We ran r2SCAN meta-GGA on Co4AlGe3 (R3) and found that its slope of ln(magnetic moment) vs. ln(volume) is 0.74 and its K is 175 GPa. We ran r2SCAN meta-GGA on Cu3Se2 (R3m) and found that its 400–700 nm absorption cross section per volume of a sphere in water in the small-particle limit is 11 μm²/μm³ and its 700–1350 nm absorption cross section per volume of a sphere in water in the small-particle limit is 24 μm²/μm³. When TiTaN2 (P4/mmm) is calculated with r2SCAN meta-GGA, the shortest Ta–N bond length is 2.15 Å and the shortest Ti–N bond length is 2.15 Å. When In3Ag3Ba (Pmmn) is calculated with r2SCAN meta-GGA, the Re(ε) at 633 nm is -9.0 and the dielectric loss factor ε″ at 633 nm wavelength is 14. When AgPtMg2 (P4/mmm) is calculated with r2SCAN meta-GGA (remark: elastically unstable), the C11 is 89.3 GPa, the C12 is 95.7 GPa, the C13 is 87.0 GPa, the C33 is 91.8 GPa, the C44 is 65.1 GPa and the C66 is 53.1 GPa. We ran r2SCAN+U+rVV10 on MnBiFrCl6 (P312) and found that its me* is 1.50 mₑ. We ran r2SCAN meta-GGA on Sr3Cu4Si2 (C2/m) and found that its ωp is 2.95 eV, its rms electron group velocity at EF is 4.28 ×10⁵ m/s, its ρλ is 26.5 ×10⁻¹⁶ Ω m², its ωp,min is 1.92 eV, its largest intraband plasma frequency is 4.10 eV and its ρλ along the most favorable axis is 15.8 ×10⁻¹⁶ Ω m². We ran r2SCAN+rVV10 on Mg2YbSb2 (P-3m1) and found that its occupied Sb 5p band center relative to the Fermi level is -3.16 eV. We ran r2SCAN+rVV10 on SnAs4S7 (P21/m) and found that its volume is 22.4 Å³ per atom. We ran r2SCAN+rVV10 on (PCl4)(ICl2) (P-421m) and found that its me* is 2.60 mₑ. We ran r2SCAN+rVV10 on GaSr2N (Pnma) and found that its imaginary part of the dielectric constant due to interband transitions at 3 eV is 5.1 and its imaginary part of the dielectric constant due to interband transitions at 5 eV is 4.3. We ran r2SCAN meta-GGA on IrNiScSi2 (I-4m2) and found that its C11 is 244 GPa, its C12 is 95.0 GPa, its C13 is 143 GPa, its C33 is 311 GPa, its C44 is 84.1 GPa and its C66 is 84.7 GPa. When Ir5MnNb2 (Amm2) is calculated with r2SCAN meta-GGA, the EFG Vzz (Mn) is -1.63 ×10²¹ V/m², the EFG asymmetry parameter η at the Mn site is 0.02, the magnitude of e²qQ/h at the Mn site is 13.0 MHz and the frequency of the uppermost Mn NQR line is 3.89 MHz. When FeMo (R-3m) is calculated with r2SCAN meta-GGA, the calculated band-gap energy is 0.00 eV. We ran r2SCAN meta-GGA on Li3AsSe4 (Pmn21) and found that its shortest As–Se bond length is 2.32 Å and its shortest Li–Se bond length is 2.51 Å. When Mg6Rh5Pt (Immm) is calculated with r2SCAN meta-GGA, the bare intraband plasma frequency ħω_p is 6.32 eV, the minimum principal-axis bare plasma energy ħω_p,min is 5.95 eV, the position of the lowest plasmon resonance is 15.27 eV, the −ε′/ε″ (633 nm) is 0.47, the αs (opaque sample) is 31 % and the daylight transmission at 10 nm thickness is 32 %. We ran r2SCAN meta-GGA on SrVH2O (I4/mcm) and found that its energy separation to the next valence band of the same spin is 0.00 eV. When Np2NCl3 (C2/m) is calculated with r2SCAN meta-GGA, the energy above the ground-state hull is 0.0 meV atom⁻¹, the E_coh is 5.13 eV per atom, the density is 6.63 g cm⁻³ and the formation energy with SOC is -2.168 eV per atom. We ran r2SCAN+rVV10 on SrTe3S6 (Cmc2_1) and found that its mean Bader effective charge QB of Sr is 1.59 e, its mean Bader effective charge QB of Te is 1.03 e and its mean Bader effective charge QB of S is -0.78 e. We ran r2SCAN+SOC on ordered Cs0.5Na0.5GaH4 (R-3) and found that its r²SCAN bandgap including SOC is 5.55 eV. When SnCa4Sb (P4/mmm) is calculated with r2SCAN meta-GGA, the mean Bader effective charge QB of Ca is 1.33 e, the mean Bader effective charge QB of Sn is -2.89 e and the mean Bader effective charge QB of Sb is -2.42 e. We ran r2SCAN meta-GGA on SrYAgIn (F-43m) and found that its volume is 28.1 Å³ per atom. We ran r2SCAN meta-GGA on AlZn2MgBa (I-4m2) and found that its G is 26.4 GPa, its E-modulus is 66.1 GPa, its transverse contraction ratio is 0.25, its density is 4.45 g cm⁻³, its K is 44.0 GPa and its A^U is 0.61. When PtGeSe (P213) is calculated with r2SCAN meta-GGA, the bulk modulus B is 135 GPa.